Simulation summary

A vacancy of O in monoclinic HfO2 [P21/c] (on the O site with 4 Hf neighbours at a mean 2.20 Å, net spin 1 μB at charge -1 and 2 μB at charge -2) was studied in r2SCAN (remark: the spin is unsure; one charge would lose its carrier to a band; the host also self-traps holes; such energies were too low in their lab check), where its vertical emission energy if radiative (hole capture at charge -2) equals 4.16 eV. Within HSE06, calcium incorporated on the aluminum sublattice (Ca_Al) in wurtzite AlN [P6_3mc, No. 186] (net spin 2 μB at charge +1 and 1 μB at charge 0) (remark: such energies were too low in their lab check) is found to have a vertical emission energy if radiative (electron capture at charge +1) of 4.44 eV and a vertical photoionization energy (hole release from charge +1) of 1.16 eV. A hafnium–vacancy defect pair (Hf_Si–V_O) in alpha-quartz SiO2 [P3_221, No. 154] (net spin 1 μB at charge +1 and 0 μB at charge 0) was studied in HSE06 (remark: one charge is never the lowest (negative U); such energies were too low in their lab check), where its vertical emission energy if radiative (electron capture at charge +1) equals 3.68 eV, its vertical photoionization energy (electron release from charge 0) equals 6.71 eV, its vertical emission energy if radiative (hole capture at charge 0) equals 1.11 eV and its vertical photoionization energy (hole release from charge +1) equals 4.14 eV. Within r2SCAN, Ru on Zr's site in monoclinic ZrO2 [P21/c] (net spin 3 μB at charge +1 and 2 μB at charge 0) (remark: such energies were too low in their lab check) is found to have a vertical emission energy if radiative (electron capture at charge +1) of 1.92 eV and a vertical photoionization energy (electron release from charge 0) of 3.36 eV. A molybdenum interstitial (Mo_i) in 4H-SiC (net spin 3 μB at charge +3 and 2 μB at charge +2) was studied in HISS (remark: the spin is unsure; such values missed their lab check), where its vertical emission energy if radiative (electron capture at charge +3) equals 2.69 eV, its vertical photoionization energy (electron release from charge +2) equals 3.44 eV, its vertical emission energy if radiative (hole capture at charge +2) equals 0.24 eV and its vertical photoionization energy (hole release from charge +3) equals 0.99 eV. Within r2SCAN, interstitial Ru in α-Al2O3 [R-3c] (net spin 1 μB at charge +3 and 0 μB at charge +2, in a metastable form at charge +2) (remark: such energies were too low in their lab check) is found to have a vertical emission energy if radiative (electron capture at charge +3) of 4.42 eV, a vertical photoionization energy (electron release from charge +2) of 6.50 eV, a vertical emission energy if radiative (hole capture at charge +2) of 0.65 eV and a vertical photoionization energy (hole release from charge +3) of 2.73 eV. Within r2SCAN, an oxygen interstitial (O_i) in β-Si3N4 (net spin 1 μB at charge -1 and 0 μB at charge -2) (remark: one charge is never the lowest (negative U); such energies were too low in their lab check) is found to have a vertical emission energy if radiative (electron capture at charge -1) of 1.15 eV and a vertical photoionization energy (hole release from charge -1) of 3.84 eV. A niobium interstitial (Nb_i) in Si-I (net spin 3 μB at charge +2 and 2 μB at charge +1) was studied in HSE06 (remark: such energies were too low in their lab check), where its vertical emission energy if radiative (electron capture at charge +2) equals 0.84 eV, its vertical photoionization energy (electron release from charge +1) equals 1.00 eV, its vertical emission energy if radiative (hole capture at charge +1) equals 0.14 eV and its vertical photoionization energy (hole release from charge +2) equals 0.30 eV. Cr on In's site in bixbyite In2O3 [Ia-3] (on the In site with 6 O neighbours at a mean 2.18 Å, net spin 2 μB at charge +1 and 3 μB at charge 0, in a metastable form at charge +1) was studied in HSE06 (remark: the host also self-traps holes; such energies were too low in their lab check), where its vertical emission energy if radiative (hole capture at charge 0) equals 0.14 eV and its vertical photoionization energy (hole release from charge +1) equals 1.93 eV. Ruthenium incorporated on the gallium sublattice (Ru_Ga) in cubic GaP (net spin 0 μB at charge +1 and 1 μB at charge 0) was studied in DD-r²SCAN (remark: such values missed their lab check), where its vertical emission energy if radiative (electron capture at charge +1) equals 1.29 eV, its vertical photoionization energy (electron release from charge 0) equals 1.68 eV, its vertical emission energy if radiative (hole capture at charge 0) equals 0.67 eV and its vertical photoionization energy (hole release from charge +1) equals 1.07 eV. Tc on Ga's site in CuAu-I ordered InGaAs2 [P-4m2] (net spin 1 μB at charge +1 and 0 μB at charge 0) was studied in DD-r²SCAN (remark: such values missed their lab check), where its vertical emission energy if radiative (electron capture at charge +1) equals 0.25 eV, its vertical photoionization energy (electron release from charge 0) equals 0.39 eV, its vertical emission energy if radiative (hole capture at charge 0) equals 0.26 eV and its vertical photoionization energy (hole release from charge +1) equals 0.40 eV. A nickel interstitial (Ni_i) in hexagonal GaN (net spin 2 μB at charge +2 and 1 μB at charge +1) was studied in DD-r²SCAN (remark: such values missed their lab check), where its vertical emission energy if radiative (electron capture at charge +2) equals 1.10 eV, its vertical photoionization energy (electron release from charge +1) equals 3.19 eV, its vertical emission energy if radiative (hole capture at charge +1) equals 0.51 eV and its vertical photoionization energy (hole release from charge +2) equals 2.59 eV. Within DD-r²SCAN, a gallium monovacancy (V_Ga) in InGaZnO4 [P2/m, No. 10] (with its cations ordered, net spin 1 μB at charge -2 and 0 μB at charge -3) (remark: one charge is never the lowest (negative U); the same atoms are lower as another defect; such values missed their lab check) is found to have a vertical emission energy if radiative (electron capture at charge -2) of 0.38 eV, a vertical photoionization energy (electron release from charge -3) of 2.90 eV, a vertical emission energy if radiative (hole capture at charge -3) of 1.18 eV and a vertical photoionization energy (hole release from charge -2) of 3.70 eV. Within HISS, Sb on Si's site next to a vacancy of Ge in zinc-blende SiGe [F-43m] (an ordered alloy, net spin 0 μB at charge -1 and 1 μB at charge -2) (remark: it has rearranged away from the named sites; the same atoms are lower as another defect; a lower electronic state was found; such values missed their lab check) is found to have a vertical emission energy if radiative (electron capture at charge -1) of 0.27 eV, a vertical photoionization energy (electron release from charge -2) of 0.67 eV, a vertical emission energy if radiative (hole capture at charge -2) of 0.68 eV and a vertical photoionization energy (hole release from charge -1) of 1.08 eV. A carbon interstitial (C_i) in β-Ga2O3 [C2/m, No. 12] (net spin 1 μB at charge +1 and 0 μB at charge 0, in a metastable form at charge +1) was studied in DD-r²SCAN (remark: one charge is never the lowest (negative U); the host also self-traps holes; such values missed their lab check), where its vertical emission energy if radiative (hole capture at charge 0) equals 2.29 eV and its vertical photoionization energy (hole release from charge +1) equals 4.99 eV.